Q: What does HSE give for MgRhSb (F-43m)?
A: The softest optical mode frequency at q = 0 (negative if unstable) is 169.5 cm⁻¹.

Task: estimate the rVV10 result for Sn2S3Te (Pm).
Answer: softest optical mode frequency at q = 0 (negative if unstable) 57.65 cm⁻¹

Task: estimate the r²SCAN result for W2GeP (P4mm).
Answer: softest optical mode frequency at q = 0 (negative if unstable) 140.7 cm⁻¹

Q: What does HSE12 give for InSc2YN (P4/mmm) (-0.75% axial strain in the [110] direction)?
A: The softest optical mode frequency at q = 0 (negative if unstable) is 115.1 cm⁻¹.

Q: What does GGA-PBEsol give for AlAgY (P-62m)?
A: The softest optical mode frequency at q = 0 (negative if unstable) is 92.57 cm⁻¹, the ab-plane electron-phonon resistivity at 300 K is 48.34 micro-ohm cm, the 300 K lattice-scattering resistivity along c is 29.40 micro-ohm cm, the EPC constant λ is 0.445 and the conduction-electron mean free path at 300 K is 4.584 nm.

Q: What does r²SCAN give for Mg2La2Ag3AuGa2 (C2)?
A: The softest optical mode frequency at q = 0 (negative if unstable) is 37.63 cm⁻¹.

Task: estimate the HSE result for AlNb2Ta (P4/mmm).
Answer: softest optical mode frequency at q = 0 (negative if unstable) 152.4 cm⁻¹

Q: What does GFN1-xTB (tight binding) give for Al2In2P3As (R3m) ((0001)-plane biaxial strain: -1.5%)?
A: The softest optical mode frequency at q = 0 (negative if unstable) is 19.81 cm⁻¹.

Q: What does r²SCAN give for SnCu4 (I4/m) ((001)-plane biaxial strain: +1.6%)?
A: The softest optical mode frequency at q = 0 (negative if unstable) is 98.93 cm⁻¹.

Task: estimate the HSE result for Pd2WTi3 (Cmmm).
Answer: softest optical mode frequency at q = 0 (negative if unstable) 84.14 cm⁻¹

Q: What does GGA-PBEsol give for SrGeS2 (R-3m)?
A: The softest optical mode frequency at q = 0 (negative if unstable) is 28.72 cm⁻¹.

Task: estimate the r²SCAN result for Hg2ZnAu6Pt3 (Cmm2).
Answer: softest optical mode frequency at q = 0 (negative if unstable) 38.50 cm⁻¹

Task: estimate the PET-OMAD-S (machine-learned potential) result for Zr2VB4 (Immm) (-1.2% biaxial strain in the (001) plane).
Answer: softest optical mode frequency at q = 0 (negative if unstable) 195.5 cm⁻¹

Task: estimate the r²SCAN result for Mg2Si2PSbAs2 (C2) (-1.5% biaxial strain in the (001) plane).
Answer: softest optical mode frequency at q = 0 (negative if unstable) 76.75 cm⁻¹

Task: estimate the r²SCAN result for Ba4Ge3O10 (I4/mmm) (-1.5% axial strain in the [110] direction).
Answer: softest optical mode frequency at q = 0 (negative if unstable) 65.50 cm⁻¹

Task: estimate the r²SCAN result for TiNiNaS4 (Cm) (at 2.5 gigapascals).
Answer: softest optical mode frequency at q = 0 (negative if unstable) 51.37 cm⁻¹

Q: What does PET-OMat-S (machine-learned potential) give for Bi2TiZr3As2 (P3m1)?
A: The softest optical mode frequency at q = 0 (negative if unstable) is 66.64 cm⁻¹.

Task: estimate the r²SCAN result for YLaLi2Se4 (P2/m).
Answer: softest optical mode frequency at q = 0 (negative if unstable) 46.11 cm⁻¹, orientationally averaged electronic relative permittivity ε_r,∞ 5.992 and orientationally averaged refractive index in the long-wavelength limit 2.448

Task: estimate the HSE result for GaZn2AgSe4 (I-42m) (+1.2% axial strain in the [110] direction).
Answer: softest optical mode frequency at q = 0 (negative if unstable) 48.86 cm⁻¹

Q: What does r²SCAN give for CuPdLa2Ge2 (P-6m2)?
A: The softest optical mode frequency at q = 0 (negative if unstable) is 42.14 cm⁻¹.

Q: What does GGA-PBEsol give for Pb2ScNaO6 (R3) ((10-10)-plane biaxial strain: +1%)?
A: The softest optical mode frequency at q = 0 (negative if unstable) is 117.7 cm⁻¹.

Task: estimate the GGA-PBEsol result for Al2Zn3S5Se (R3) ((0001)-plane biaxial strain: -1.5%).
Answer: softest optical mode frequency at q = 0 (negative if unstable) 74.15 cm⁻¹, orientationally averaged electronic relative permittivity ε_r,∞ 5.833, orientationally averaged refractive index in the long-wavelength limit 2.415 and birefringence (n_e − n_o) 0.043

Q: What does GGA-PBEsol give for In4PAs2Sb (I-4)?
A: The softest optical mode frequency at q = 0 (negative if unstable) is 47.26 cm⁻¹, the isotropic average of the lattice thermal conductivity tensor at 300 K is 12.15 W/m·K, the basal-plane (⊥ c) lattice thermal conductivity at T = 300 K is 12.46 W/m·K, the c-axis component of the lattice thermal conductivity tensor at 300 K is 11.52 W/m·K and the average lattice thermal conductivity of the isotopically pure crystal at 300 K is 12.17 W/m·K.

Task: estimate the r²SCAN result for CaZrIr2 (P4/mmm) (-3% biaxial strain in the (001) plane).
Answer: softest optical mode frequency at q = 0 (negative if unstable) 88.02 cm⁻¹

Task: estimate the GGA-PBEsol result for In5PN2Sb2 (C2/m).
Answer: softest optical mode frequency at q = 0 (negative if unstable) -43.36 cm⁻¹

Q: What does rVV10 give for Re4S3Se5 (P3m1) (in the unit cell of W4S3Se5)?
A: The softest optical mode frequency at q = 0 (negative if unstable) is 13.06 cm⁻¹.

Q: What does EAM (force field) give for NiPt (R-3m)?
A: The softest optical mode frequency at q = 0 (negative if unstable) is 109.2 cm⁻¹.

Task: estimate the GGA-PBEsol result for wurtzite BeO (P63mc) (+5.4% shear strain between [0001] and [1-100]).
Answer: softest optical mode frequency at q = 0 (negative if unstable) 321.4 cm⁻¹, isotropic average of the lattice thermal conductivity tensor at 300 K 339.1 W/m·K, basal-plane (⊥ c) lattice thermal conductivity at T = 300 K 344.3 W/m·K, c-axis component of the lattice thermal conductivity tensor at 300 K 328.9 W/m·K and average lattice thermal conductivity of the isotopically pure crystal at 300 K 346.0 W/m·K
In experiments on unstrained BeO (P63mc), the thermal conductivity is 209 W/(m K) (311 K). In experiments on unstrained BeO (alpha, P63mc), the thermal conductivity is 2.72 W/(cm K) (300 K). In experiments on unstrained BeO (bromellite, P63mc), the thermal conductivity is 370 W/(m K) (in the basal plane).

Q: What does HSE give for AlGaZn2Zr2 (P-6m2)?
A: The softest optical mode frequency at q = 0 (negative if unstable) is 67.28 cm⁻¹.

Q: What does HSE give for TaZrBa2O6 (Fm-3m)?
A: The softest optical mode frequency at q = 0 (negative if unstable) is 108.5 cm⁻¹.

Q: What does GGA-PBEsol give for Pd2ZrP2 (P-3m1)?
A: The softest optical mode frequency at q = 0 (negative if unstable) is 127.5 cm⁻¹, the ab-plane electron-phonon resistivity at 300 K is 22.75 micro-ohm cm, the 300 K lattice-scattering resistivity along c is 18.50 micro-ohm cm, the EPC constant λ is 0.568 and the conduction-electron mean free path at 300 K is 4.493 nm.

Task: estimate the PET-MAD-S 1.6 (machine-learned potential) result for GaIn5As3PSb2 (P1) ((010)-plane biaxial strain: -2.4%).
Answer: softest optical mode frequency at q = 0 (negative if unstable) 42.81 cm⁻¹